HISS run on a Si dangling bond (backed by two N and one O) with added OH near the interface of Si2N2O on Si(001), 3.4 Å into the amorphous Si2N2O from interface 2 (remark: one site in one model; shallow levels aren't counted; a lower structure may be missing; the passivant also bonds to other atoms) finished: charge state stable for all Fermi levels in the Si band gap = 0.00 e
DFT-HSE06 run on Al on Si's site near the interface of SiO2 on Si(001) (model 3), 1.6 Å into the amorphous SiO2 from interface 2, at a site bonded to 4 O (remark: one site in one model; shallow levels aren't counted) finished: charge state stable for all Fermi levels in the Si band gap = -1 e